HfPtNi4 (space group F-43m) by DFT-HSE06 => density of states within about 0.4 eV of the Fermi level 0.569 states/eV per atom
O6 Rh2 Sr1 (space group P-31m) by WC => density of states within about 0.4 eV of the Fermi level 0.776 states/eV per atom, spin polarisation near the Fermi level 2.84 %, largest spin moment on one atom 0.541 μB
TaIrCoAl (space group P4mm), neutral Co-on-Ta antisite, 32-atom cell by DFT-r2SCAN => density of states within about 0.4 eV of the Fermi level 0.571 states/eV per atom
TiSi3TaC5 (space group P3m1), neutral Li interstitial, 40-atom cell by WC => density of states within about 0.4 eV of the Fermi level 0.197 states/eV per atom
LiEuPSe4 (space group Ama2), As substituting for P, 25% As by DFT-PBEsol => density of states within about 0.4 eV of the Fermi level 1.309 states/eV per atom, spin polarisation near the Fermi level 93.88 %, net spin moment of the cell 27.45 μB, largest spin moment on one atom 6.748 μB
In3 Ir2 Ti3 (space group P-62m), Mo substituting for Ti, 1/9 substitution by DFT-PBEsol => density of states within about 0.4 eV of the Fermi level 0.546 states/eV per atom
B2 CoSi, In substituting for Co, x_In = 3.12% by DFT-r2SCAN => density of states within about 0.4 eV of the Fermi level 0.534 states/eV per atom, spin polarisation near the Fermi level -58.07 %, net spin moment of the cell 25.32 μB, largest spin moment on one atom 0.949 μB
In6GaBi (space group P4/mmm), Si substituting for In (next to 4 Ga and 8 In), 1 in 24 by DFT (LDA) (remark: doubtful) => density of states within about 0.4 eV of the Fermi level 0.411 states/eV per atom
Co11 Pd3 (space group P3m1) by WC => density of states within about 0.4 eV of the Fermi level 0.936 states/eV per atom, spin polarisation near the Fermi level -56.43 %, largest spin moment on one atom 1.731 μB
Ba3 Ga2 In3 (space group P6_3/mmc), neutral Ba monovacancy (14-fold site), 32-atom supercell by HISS => density of states within about 0.4 eV of the Fermi level 0.421 states/eV per atom
As1 Te2 Y3 (space group P-3m1), Sc substituting for Y (next to 3 As and 3 Te), 1/12 substitution by DFT (LDA) => density of states within about 0.4 eV of the Fermi level 0.525 states/eV per atom
Cu3Au-type Pt3In, Mo substituting for In, 1/8 substitution by optB86b-vdW => density of states within about 0.4 eV of the Fermi level 0.607 states/eV per atom
Yb3Pd4 (space group R-3), Ta substituting for Yb, 1 in 12 by HSE12 => density of states within about 0.4 eV of the Fermi level 0.317 states/eV per atom
Ir5 Sc6 (space group Immm) by DFT-PBEsol => density of states within about 0.4 eV of the Fermi level 0.418 states/eV per atom, shear modulus (Hill average) 65.83 GPa, Young's modulus (Hill average) 172.5 GPa, Poisson's ratio (Hill average) 0.310, longitudinal speed of sound in a polycrystal 4.740 km/s, transverse speed of sound in a polycrystal 2.486 km/s
SrAg7Zn5 (space group C2) by HSEsol => density of states within about 0.4 eV of the Fermi level 0.295 states/eV per atom
ScRuGa (space group P-62m) by rMS-RPBEl => density of states within about 0.4 eV of the Fermi level 0.517 states/eV per atom
Cr1 Mo2 N4 Nb1 (space group P3m1), B substituting for N (next to 6 Mo), 1/16 substitution by DFT-r2SCAN => density of states within about 0.4 eV of the Fermi level 0.475 states/eV per atom
MgLaNi2Si2 (space group C2/m) by r²SCAN-L => density of states within about 0.4 eV of the Fermi level 0.599 states/eV per atom
C14 F1 Hf3 Mo3 Zr9 (space group Cm) by r²SCAN+SOC => density of states within about 0.4 eV of the Fermi level 0.257 states/eV per atom
Pt2 S3 (space group C2/m), B substituting for S (site 3 of 3), 1/18 substitution by GAM => density of states within about 0.4 eV of the Fermi level 0.206 states/eV per atom
Ag3 Al1 Au4 (space group P4/mmm), neutral Ag-on-Au antisite (13-fold site), 32-atom supercell by r²SCAN+D3(BJ) => density of states within about 0.4 eV of the Fermi level 0.259 states/eV per atom
Al1 O1 Zr3 (space group Cmcm), neutral Al monovacancy, 30-atom supercell by DFT-PBEsol => density of states within about 0.4 eV of the Fermi level 0.667 states/eV per atom
Cd1 Pb3 Sn2 Te6 (space group Pm), neutral Sn monovacancy (site 1 of 2), 24-atom supercell by DFT-PBEsol => density of states within about 0.4 eV of the Fermi level 0.324 states/eV per atom
La4 Sb1 Se2 Sn1 (space group P2/m), neutral Sn-on-Se antisite (site 2 of 2), 32-atom supercell by r²SCAN+D3(BJ) => density of states within about 0.4 eV of the Fermi level 0.305 states/eV per atom
YMn2Al5 (space group I4/mmm) by DFT-HSE06 => density of states within about 0.4 eV of the Fermi level 0.308 states/eV per atom, spin polarisation near the Fermi level -30.72 %, largest spin moment on one atom 3.747 μB
MgSc5Se6 (space group C2/m) by HISS => density of states within about 0.4 eV of the Fermi level 0.412 states/eV per atom
Re6 Si1 Ta3 V2 (space group Cmmm) by LDA (VWN) => density of states within about 0.4 eV of the Fermi level 0.460 states/eV per atom
CaF2-type PtGa2 by LAK (remark: doubtful) => density of states within about 0.4 eV of the Fermi level 0.307 states/eV per atom
Ge1 Pt2 Y1 (space group Pnma), In substituting for Ge, 1/8 substitution by HSEsol => density of states within about 0.4 eV of the Fermi level 0.266 states/eV per atom
delta′-Ti2N (space group I4_1/amd), As substituting for Ti, 1/20 substitution by r²SCAN+D3(BJ)-ATM => density of states within about 0.4 eV of the Fermi level 0.499 states/eV per atom
As1 Fe1 Mn2 (space group F-43m), neutral Mn monovacancy (next to 4 As and 4 Mn), 32-atom supercell by DFT-r2SCAN (remark: doubtful: the cells may be in different spin or electronic states, so their differences needn't come from the stated change) => density of states within about 0.4 eV of the Fermi level 0.592 states/eV per atom, spin polarisation near the Fermi level -15.79 %, net spin moment of the cell 60.86 μB, largest spin moment on one atom 3.514 μB
Cu6 Mg1 Zn6 (space group P6/mmm), neutral Zn monovacancy (6-fold site), 39-atom supercell by DFT-PBEsol => density of states within about 0.4 eV of the Fermi level 0.297 states/eV per atom